Simulation summary

## cubic ScPb2PTe6 [Fm-3m]
GGA-PBEsol results
density: 6.777 g/cm³
mean distance to the nearest neighbour: 2.855 Å
lattice constant a: 10.72 Å
mean distance from the Te site to its 2 nearest neighbours: 2.679 Å

## Hf2NbO6 [P-3m1]
GGA-PBE results
density: 9.379 g/cm³
mean distance to the nearest neighbour: 2.181 Å
lattice constant a: 3.562 Å
lattice constant c: 8.796 Å
mean distance from the Nb site to its 8 nearest neighbours: 2.177 Å

## body-centered cubic aluminium
r²SCAN results
density: 2.781 g/cm³
mean distance to the nearest neighbour: 2.756 Å
lattice constant a: 3.182 Å
shortest distance from Al to another atom: 2.756 Å
measured: Al (phase not stated): density 2.7 g/cm³ (293 K, cubic)

## trigonal Mo3SSe5 [P3m1]
rev-vdW-DF2 results
density: 6.690 g/cm³
mean distance to the nearest neighbour: 2.528 Å
lattice constant a: 3.273 Å
lattice constant c: 19.13 Å
mean distance from the Mo site to its 6 nearest neighbours: 2.536 Å

## rhombohedral Nb3Ta3PtAl [R3]
r²SCAN results
density: 12.52 g/cm³
mean distance to the nearest neighbour: 2.651 Å
lattice constant a: 7.317 Å
lattice constant c: 8.958 Å
mean distance from the Ta site to its 14 nearest neighbours: 3.005 Å

## tetragonal CsRb3Au4 [P4/mmm], P4/mmm order with 50% unlike pairs
r²SCAN results
density: 6.841 g/cm³
mean distance to the nearest neighbour: 3.572 Å

## orthorhombic BVO4 [Cmmm]
GGA-PBEsol results
density: 4.272 g/cm³
mean distance to the nearest neighbour: 1.728 Å
lattice constant a: 5.933 Å
lattice constant b: 6.489 Å
lattice constant c: 2.539 Å
mean distance from the B site to its 6 nearest neighbours: 1.745 Å

## cubic FeNi [Pm-3m]
GGA-PBE results
density: 8.200 g/cm³
mean distance to the nearest neighbour: 2.470 Å
lattice constant a: 2.852 Å
mean distance from the Ni site to its 8 nearest neighbours: 2.470 Å
measured: FeNi (tetrataenite, P4/mmm): density 8.275 g/cm³ (calculated from cell)

## rhombohedral Zn2N [R-3m]
PBE+D3(BJ) results
density: 6.668 g/cm³
mean distance to the nearest neighbour: 2.115 Å
lattice constant a: 3.158 Å
lattice constant c: 12.52 Å
mean distance from the Zn site to its 3 nearest neighbours: 2.115 Å

## Cr2SbCl [R-3m]
GGA-PBEsol results
density: 5.388 g/cm³
mean distance to the nearest neighbour: 2.714 Å
lattice constant a: 3.773 Å
lattice constant c: 19.59 Å
mean distance from the Cr site to its 6 nearest neighbours: 2.722 Å

## hexagonal GaHfAs2F [P-6m2]
GGA-PBEsol results
density: 6.852 g/cm³
mean distance to the nearest neighbour: 2.397 Å
lattice constant a: 3.861 Å
lattice constant c: 7.829 Å
mean distance from the As site to its first shell of neighbours: 2.423 Å

## rock salt lithium bromide
r²SCAN results
density: 3.505 g/cm³
mean distance to the nearest neighbour: 2.740 Å
lattice constant a: 5.480 Å
mean distance from the Li site to its 6 nearest neighbours: 2.740 Å
measured: density 3.46 g/cm³ (cubic, 298 K), a = 5.5 Å (rock-salt, powder X-ray diffraction)

## CoCuPt [P63/mmc]
GGA-PBEsol results
density: 13.79 g/cm³
mean distance to the nearest neighbour: 2.451 Å
lattice constant a: 4.213 Å
lattice constant c: 4.975 Å
mean distance from the Pt site to its 11 nearest neighbours: 2.606 Å

## rhombohedral rubidium(I) oxide [R-3m]
GGA-PBE results
density: 2.992 g/cm³
mean distance to the nearest neighbour: 2.793 Å
lattice constant a: 4.281 Å
lattice constant c: 19.62 Å
mean distance from the Rb site to its 3 nearest neighbours: 2.793 Å
measured: Rb2O (cubic, Fm-3m): density 4 g/cm³ (298 K)

## cubic MgAl [Pm-3m]
GGA-PBE results
density: 2.193 g/cm³
mean distance to the nearest neighbour: 2.933 Å
lattice constant a: 3.386 Å
shortest distance from Al to another atom: 2.933 Å

## zinc blende indium monoarsenide, +0.75% biaxial strain in the (110) plane
GGA-PBE results
density: 5.305 g/cm³
mean distance to the nearest neighbour: 2.678 Å
shortest distance from As to its first shell of neighbours: 2.678 Å
longest distance from As to its first shell of neighbours: 2.686 Å
strain normal to the (110) plane: -0.528 %
measured: unstrained InAs (zincblende, F-43m): density 5.7 g/cm³ (298 K)